Computed values

| Formula | Case | Functional | Remark | Result |
|---|---|---|---|---|
| 180° ferroelectric domain wall lying in the (10-10) plane of wurtzite Al₀.₆₆₇Zn₀.₁₆₇Hf₀.₁₆₇N | the zigzag inversion boundary IDB*, one random arrangement of 216 sites | HSE06 on r2SCAN+rVV10 geometries | not checked against measurements | domain-wall energy 181 mJ/m²; mean ΔEDW,mig (flat wall, single step) 326 mJ/m² |
| 180° ferroelectric domain wall lying in the (11-20) plane of wurtzite MgS | the armchair inversion boundary, at -3% biaxial strain across the polar axis | DFT-r2SCAN | not checked against measurements | domain-wall energy 124.9 mJ/m²; Peierls barrier of the domain wall per unit area 143.7 mJ/m²; ΔP across the domain wall 122.1 μC/cm² |
| 180° ferroelectric domain wall parallel to (010) in the polar orthorhombic (Pca2_1) phase of Zr₀.₇₅₀Ce₀.₂₅₀O₂ | with the tetragonal pattern reversed and the polar layers in register, which is locally Pbca, one random arrangement of 168 sites | HSE06 on r2SCAN+rVV10 geometries | not checked against measurements | domain-wall energy 29 mJ/m²; mean barrier for the wall to move one step, held flat (with oxygen crossing the cation plane) 339 mJ/m² |
| 180° ferroelectric domain wall lying in the (31-40) plane of wurtzite CuBr | an IDB* with a kink every 3½ cells, whose step moves those kinks, at +3% biaxial strain across the polar axis | HSE06 on r2SCAN+rVV10 geometries | not checked against measurements | domain-wall energy 72.7 mJ/m²; Peierls barrier of the domain wall per unit area 11.2 mJ/m² |
| 180° ferroelectric domain wall parallel to (010) in the polar orthorhombic (Pca2_1) phase of Hf₀.₅Zr₀.₅O₂ | with the tetragonal pattern kept and the polar layers in register, cations ordered in planes that alternate along c, at +1% biaxial strain across the polar axis | DFT-r2SCAN | not checked against measurements | domain-wall energy 289.6 mJ/m²; barrier for the whole wall to move one step, with oxygen staying in its cation tetrahedron 61.8 mJ/m²; change of P across the DW, with O remaining inside its cation tetrahedron 95.7 μC/cm² |
| 180° ferroelectric domain wall lying in the (21-30) plane of wurtzite MgTe | an IDB* with a kink every 2½ cells, whose step moves those kinks, at -3% biaxial strain across the polar axis | r2SCAN+rVV10 | not checked against measurements | domain-wall energy 108.2 mJ/m²; Peierls barrier of the domain wall per unit area 70.9 mJ/m²; field for barrierless sideways motion of the domain wall as a whole at T = 0 K 19 MV/cm; ΔP across the domain wall 96.2 μC/cm² |
| 180° ferroelectric domain wall lying in the (10-10) plane of wurtzite InN | the zigzag inversion boundary IDB* | DFT-PBEsol | not checked against measurements; one structure has almost no gap | domain-wall energy 205.2 mJ/m²; Peierls barrier of the domain wall per unit area 353.5 mJ/m² |
| 180° ferroelectric domain wall lying in the (10-10) plane of wurtzite Ga₀.₉₁₇Y₀.₀₈₃N | the zigzag inversion boundary IDB*, one random arrangement of 216 sites | HSE06 on r2SCAN+rVV10 geometries | not checked against measurements | domain-wall energy 234 mJ/m²; mean ΔEDW,mig (flat wall, single step) 521 mJ/m² |
| the 180° domain wall on (10-10) in wurtzite Al0.741Mg0.130Ti0.130N | the zigzag inversion boundary IDB*, one random arrangement of 216 sites | PBEsol on r2SCAN+rVV10 geometries | not checked against measurements | domain-wall energy 181 mJ/m²; mean ΔEDW,mig (flat wall, single step) 340 mJ/m² |
| 180° ferroelectric domain wall lying in the (10-10) plane of wurtzite Al₀.₇₅₀Ga₀.₂₅₀N | the zigzag inversion boundary IDB*, one random arrangement of 216 sites | r2SCAN+rVV10 | not checked against measurements | domain-wall energy 282 mJ/m²; mean ΔEDW,mig (flat wall, single step) 564 mJ/m² |
| 180° ferroelectric domain wall lying in the (31-40) plane of wurtzite LiI | an IDB* with a kink every 3½ cells, whose step moves those kinks | DFT-r2SCAN | not checked against measurements | domain-wall energy 25.8 mJ/m²; Peierls barrier of the domain wall per unit area 14.1 mJ/m²; ΔP across the domain wall 43.9 μC/cm² |
| 180° ferroelectric domain wall lying in the (10-10) plane of wurtzite Zn₀.₆₆₇Mg₀.₃₃₃O | the zigzag inversion boundary IDB*, one random arrangement of 216 sites | HSE06 on r2SCAN+rVV10 geometries | not checked against measurements | domain-wall energy 131 mJ/m²; mean ΔEDW,mig (flat wall, single step) 214 mJ/m² |
| 180° ferroelectric domain wall lying in the (10-10) plane of wurtzite ZnS | the zigzag inversion boundary IDB*, at +2% biaxial strain across the polar axis | r2SCAN+rVV10 | not checked against measurements | domain-wall energy 143.9 mJ/m²; Peierls barrier of the domain wall per unit area 216.9 mJ/m²; field for barrierless sideways motion of the domain wall as a whole at T = 0 K 22 MV/cm; ΔP across the domain wall 122.0 μC/cm² |
| 180° ferroelectric domain wall lying in the (11-20) plane of wurtzite CdS | the armchair inversion boundary, at -3% biaxial strain across the polar axis | DFT-PBEsol | not checked against measurements | domain-wall energy 149.5 mJ/m²; Peierls barrier of the domain wall per unit area 137.1 mJ/m²; ΔP across the domain wall 119.2 μC/cm² |
| (110)-oriented 180° domain wall in tetragonal PbTiO₃ | held at its room-temperature lattice | DFT-r2SCAN | not checked against measurements | domain-wall energy 172.8 mJ/m²; Peierls barrier of the domain wall per unit area 74.4 mJ/m²; ΔP across the domain wall 185.2 μC/cm² |
| 180° ferroelectric domain wall lying in the (10-10) plane of wurtzite Al₀.₈₃₃Yb₀.₁₆₇N | the zigzag inversion boundary IDB*, one random arrangement of 216 sites | LDA on r2SCAN+rVV10 geometries | not checked against measurements | domain-wall energy 203 mJ/m²; mean ΔEDW,mig (flat wall, single step) 467 mJ/m² |